Simulation summary

Within ωB97X-D3(BJ), the gas-phase protolysis Ir(CH2CHCHCH2)Cp + HCOOH → Ir(CH2CHCHCH2)(HCOO) + CpH is found to have a r_Ir–O (new bond in product 1) of 2.15 Å, a Mayer bond order of the new Ir-O bond in the first product of 0.81, a Hirshfeld charge of Ir in the first product of 0.20 e, a H-C bond length in the second product (bond formed by the reaction) of 1.11 Å and a Mayer's bond order for the new hydrogen-carbon bond in the second-listed product of 0.92.